tetragonal AlCu4Lu5 (P4/mmm); PET-OMat-S (machine-learned potential); bulk modulus B_0: 75 GPa
tetragonal Hf4Ta3 (I4/mmm); MACE-MPA-0 (machine-learned potential); bulk modulus B_0: 126 GPa